Calculated properties

Calculations on a Co_Si center in sinoite (Si2N2O) (charge -2, spin 3/2, about C1 symmetry, nucleus: O with 1 Si at 1.56 Å and 1 Co at 1.87 Å, 1.87 Å from the atom with the most spin) with HSE yield a principal ¹⁷O hyperfine value (smallest in size) of -12.2 MHz, a principal ¹⁷O hyperfine value (middle in size) of -12.9 MHz, a principal ¹⁷O hyperfine value (largest in size) of -18.5 MHz and a core-polarization part of the isotropic ¹⁷O hyperfine coupling of 2.76 MHz.
With HSE, we obtain for the Si_Hf–Cu_i center in m-HfO2 (charge 0, spin 1/2, about C1 symmetry, nucleus: O with 1 Cu at 2.08 Å and 3 Hf at 2.11 to 2.17 Å, 2.08 Å from the atom with the most spin) a principal ¹⁷O hyperfine value (smallest in size) of -44.1 MHz, a principal ¹⁷O hyperfine value (middle in size) of -44.4 MHz, a principal ¹⁷O hyperfine value (largest in size) of -66.8 MHz and a core-polarization part of the isotropic ¹⁷O hyperfine coupling of 5.50 MHz.
With HSE, we obtain for the Hf_Al–Mg_Al center in corundum (Al2O3) (charge +1, spin 1/2, about C1 symmetry, nucleus: O with 3 Al at 1.84 to 2.02 Å and 1 Mg at 2.36 Å, with the most spin) a principal ¹⁷O hyperfine value (smallest in size) of 45.9 MHz, a principal ¹⁷O hyperfine value (middle in size) of 46.2 MHz, a principal ¹⁷O hyperfine value (largest in size) of -243 MHz and a core-polarization part of the isotropic ¹⁷O hyperfine coupling of 81.0 MHz.
With HSE, we obtain for the La_Zr–N_O center in m-ZrO2 (charge +1, spin 1/2, on the O site with 3 Zr at a mean 2.09 Å, about C1 symmetry, nucleus: O with 1 N at 1.38 Å and 3 Zr at 2.29 to 2.33 Å, 1.38 Å from the atom with the most spin) a principal ¹⁷O hyperfine value (smallest in size) of 8.32 MHz, a principal ¹⁷O hyperfine value (middle in size) of 12.1 MHz, a principal ¹⁷O hyperfine value (largest in size) of -60.6 MHz and a core-polarization part of the isotropic ¹⁷O hyperfine coupling of 17.6 MHz.
With HSE, we obtain for the Ti_In–O_i center in bixbyite In2O3 (charge +2, spin 1/2, on the In site with 6 O at a mean 2.19 Å, about C1 symmetry, nucleus: O with 1 O at 1.31 Å, 1 Ti at 2.09 Å and 1 In at 2.29 Å, 1.31 Å from the atom with the most spin) a principal ¹⁷O hyperfine value (smallest in size) of 33.2 MHz, a principal ¹⁷O hyperfine value (middle in size) of 39.8 MHz, a principal ¹⁷O hyperfine value (largest in size) of -186 MHz and a core-polarization part of the isotropic ¹⁷O hyperfine coupling of 61.5 MHz.
With HSE, we obtain for F on O's site next to Ga on Hf's site in HfZrO4 in Pc (polar orthorhombic phase, Hf and Zr in alternate (001) planes, charge -1, spin 1/2, on the O site with 2 Hf and 1 Zr at a mean 2.11 Å, about C1 symmetry, nucleus: O with 1 Ga at 2.00 Å and 2 Zr at 2.01 to 2.12 Å, 2.0 Å from the atom with the most spin) (remark: this charge is never the stable one) a principal ¹⁷O hyperfine value (smallest in size) of -47.2 MHz, a principal ¹⁷O hyperfine value (middle in size) of -47.5 MHz, a principal ¹⁷O hyperfine value (largest in size) of -65.5 MHz and a core-polarization part of the isotropic ¹⁷O hyperfine coupling of 4.03 MHz.
Calculations on B on Si's site next to S on O's site in α-quartz SiO2 in P3221 (charge 0, spin 1/2, about C1 symmetry, nucleus: O with 2 Si at 1.61 to 1.62 Å, 2.96 Å from the atom with the most spin) with HSE yield a principal ¹⁷O hyperfine value (smallest in size) of 1.72 MHz, a principal ¹⁷O hyperfine value (middle in size) of 1.77 MHz, a principal ¹⁷O hyperfine value (largest in size) of -8.71 MHz and a core-polarization part of the isotropic ¹⁷O hyperfine coupling of 2.62 MHz.
With HSE, we obtain for a Hg_Ga center in monoclinic Ga2O3 (charge 0, spin 1/2, on the Ga site with 6 O at a mean 2.00 Å, about C1 symmetry, nucleus: O with 2 Ga at 1.84 to 1.95 Å and 1 Hg at 2.14 Å, 2.14 Å from the atom with the most spin) a principal ¹⁷O hyperfine value (smallest in size) of -3.26 MHz, a principal ¹⁷O hyperfine value (middle in size) of -3.77 MHz, a principal ¹⁷O hyperfine value (largest in size) of -121 MHz and a core-polarization part of the isotropic ¹⁷O hyperfine coupling of 33.6 MHz.
Calculations on a vanadium-on-Mg substitution in MgO (charge +1, spin 1, about D4h symmetry, nucleus: O with 1 V at 2.02 Å and 5 Mg at 2.13 to 2.21 Å, 2.02 Å from the atom with the most spin, mean of 4 alike) with HSE yield a principal ¹⁷O hyperfine value (smallest in size) of -3.21 MHz, a principal ¹⁷O hyperfine value (middle in size) of 3.54 MHz, a principal ¹⁷O hyperfine value (largest in size) of 4.03 MHz and a core-polarization part of the isotropic ¹⁷O hyperfine coupling of 0.06 MHz.
Calculations on the Si_Y–Zr_Y center in cubic Y2O3 in Ia-3 (charge +1, spin 1/2, on the Y site with 6 O at a mean 2.28 Å and the Y site with 6 O at a mean 2.28 Å, about C1 symmetry, nucleus: O with 1 Zr at 2.19 Å and 3 Y at 2.25 to 2.34 Å, 2.19 Å from the atom with the most spin) with HSE (remark: this charge is never the stable one) yield a principal ¹⁷O hyperfine value (smallest in size) of -5.31 MHz, a principal ¹⁷O hyperfine value (middle in size) of -5.66 MHz, a principal ¹⁷O hyperfine value (largest in size) of -13.0 MHz and a core-polarization part of the isotropic ¹⁷O hyperfine coupling of 1.37 MHz.
With HSE, we obtain for an Ir_Ti center in tetragonal SrTiO3 in I4/mcm (charge +1, spin 1, about C1 symmetry, nucleus: O with 1 Ir at 1.88 Å, 1 Ti at 2.13 Å and 2 Sr at 2.68 to 2.69 Å, 1.88 Å from the atom with the most spin) (remark: some of the distortion may be the host's own) a principal ¹⁷O hyperfine value (smallest in size) of 12.4 MHz, a principal ¹⁷O hyperfine value (middle in size) of -21.4 MHz, a principal ¹⁷O hyperfine value (largest in size) of -22.2 MHz and a core-polarization part of the isotropic ¹⁷O hyperfine coupling of 18.3 MHz.
With HSE, we obtain for S on O's site next to a vacancy of Zn in wurtzite ZnO in P63mc (charge -1, spin 1/2, about Cs symmetry, nucleus: O with 4 Zn at 1.96 to 1.98 Å, 3.48 Å from the atom with the most spin, mean of 2 alike) (remark: this charge is never the stable one) a principal ¹⁷O hyperfine value (smallest in size) of 0.17 MHz, a principal ¹⁷O hyperfine value (middle in size) of 0.21 MHz, a principal ¹⁷O hyperfine value (largest in size) of -7.93 MHz and a core-polarization part of the isotropic ¹⁷O hyperfine coupling of 2.21 MHz.